Computed values

amorphous indium-gallium oxide (1:5 In:Ga), O atom (bonded to 1 In and 2 Ga; 3.45 Å from the defect) at interstitial H (charge +1; as a hydroxyl; nearest metals Ga at 2.4 Å, Ga at 2.6 Å, Ga at 2.9 Å, Ga at 2.9 Å and In at 3.1 Å) by r2SCAN meta-GGA (remark: not checked against measurements; a learned potential made the glass; includes a lasting rearrangement of the glass; without the cell's charged background, about 0.2 eV higher per unit of positive charge; with the core hole its sign may differ) → initial-state O 1s core-level binding energy shift relative to the O average in the defect-free film -0.17 eV, initial-state contribution to the O 1s binding energy shift, referenced to the same atom with no defect present 0.29 eV